Ni3Si (Fm-3m) / r2SCAN meta-GGA / ΔE$_{f}$: -0.35 eV/atom [lab value: Ni3Si (Pm-3m): formation enthalpy = -149 kJ/mol, or -0.386 eV/atom (298 K)]
Ti2CuZn (I4/mmm) / DFT-LDA (remark: doubtful: it includes the strain energy of another functional's geometry) / ΔE$_{f}$: -0.14 eV/atom